Task: estimate the HSE result for HfSrBaGeO6 (F-43m, no. 216).
Answer: formation energy per atom -2.86 eV/atom

Q: What does r²SCAN give for lead cyanamide (Pnma, no. 62)?
A: The formation energy per atom is 0.06 eV/atom.

Q: What does r²SCAN give for AlPdMgLi (F-43m, no. 216)?
A: The formation energy per atom is -0.56 eV/atom.

Q: What does HSE give for Ac2ZnO4 (I4/mmm)?
A: The formation energy per atom is -2.83 eV/atom.

Q: What does LDA give for GaPd2Sb (P-6m2, no. 187)?
A: The formation energy per atom is -0.47 eV/atom.

Q: What does vdW-DF3-opt2 give for Sn4TeSe3 (Pm)?
A: The formation energy per atom is -0.41 eV/atom.

Task: estimate the r²SCAN result for Bi2LaO4Cl (R-3m, no. 166).
Answer: formation energy per atom -2.15 eV/atom

Q: What does r²SCAN+rVV10 give for NiW2TiB3 (C2/m, no. 12)?
A: The formation energy per atom is -0.63 eV/atom.

Q: What does GGA-PBEsol give for NiLa4N4 (I4/mmm, no. 139)?
A: The formation energy per atom is -1.27 eV/atom.

Q: What does r²SCAN give for Co2ThB2C (I4/mmm, no. 139)?
A: The formation energy per atom is -0.42 eV/atom.

Q: What does optB86b-vdW give for TeI (Cm)?
A: The formation energy per atom is -0.07 eV/atom.
As measured, TeI (α, P-1) has a formation enthalpy of -7.91 kJ/mol (298.15 K, e.m.f.).

Q: What does r²SCAN give for In4Au2AgLa (P4/mmm, no. 123)?
A: The formation energy per atom is -0.46 eV/atom.

Task: estimate the r²SCAN+rVV10 result for Pb2Zr2AsS2 (P-3m1, no. 164).
Answer: formation energy per atom -1.09 eV/atom

Q: What does r²SCAN give for ZnKP (P63/mmc, no. 194)?
A: The formation energy per atom is -0.59 eV/atom.

Task: estimate the r²SCAN+rVV10 result for TaK3Se4 (I-43m, no. 217).
Answer: formation energy per atom -1.30 eV/atom

Q: What does r²SCAN give for PtPaP (P3m1, no. 156)?
A: The formation energy per atom is -1.26 eV/atom.

Q: What does r²SCAN give for Zn2H4C(CO3)(OH)2 (Cmm2)?
A: The formation energy per atom is -1.01 eV/atom.

Q: What does r²SCAN+rVV10 give for Li2AcGa (Fm-3m)?
A: The formation energy per atom is -0.22 eV/atom.

Q: What does r²SCAN give for Sc2OS (R-3m, no. 166)?
A: The formation energy per atom is -2.51 eV/atom.

Task: estimate the GGA-PBEsol result for BaZnIn3 (I4mm).
Answer: formation energy per atom -0.39 eV/atom

Q: What does r²SCAN+rVV10 give for SrSbI (P4/nmm)?
A: The formation energy per atom is -1.42 eV/atom.

Task: estimate the r²SCAN result for LaPdO2Cl (Pnma).
Answer: formation energy per atom -2.00 eV/atom

Q: What does r²SCAN give for Zn2Pt3O8 (C2/m)?
A: The formation energy per atom is -0.90 eV/atom.

Task: estimate the r²SCAN+rVV10 result for TlLu(SO4)2 (C2/m).
Answer: formation energy per atom -2.06 eV/atom

Task: estimate the r²SCAN+D4 result for CdI2-type hafnium disulfide.
Answer: formation energy per atom -1.81 eV/atom

Task: estimate the r²SCAN+rVV10 result for K4Te3 (R-3m, no. 166).
Answer: formation energy per atom -1.07 eV/atom

Q: What does r²SCAN give for PtSrBa (Pnma, no. 62)?
A: The formation energy per atom is -0.69 eV/atom.

Q: What does r²SCAN give for monoclinic LuKRb2F6?
A: The formation energy per atom is -3.56 eV/atom.

Q: What does r²SCAN+rVV10 give for CaLaFe4B4 (P4/mmm)?
A: The formation energy per atom is -0.20 eV/atom.

Task: estimate the r²SCAN result for ordered Ga0.5Al1.5O3 (Pna21, no. 33).
Answer: formation energy per atom -2.98 eV/atom

Task: estimate the r²SCAN result for NaSn2As2 (R-3m).
Answer: formation energy per atom -0.31 eV/atom

Q: What does r²SCAN give for ZnY3C (Cmcm, no. 63)?
A: The formation energy per atom is -0.36 eV/atom.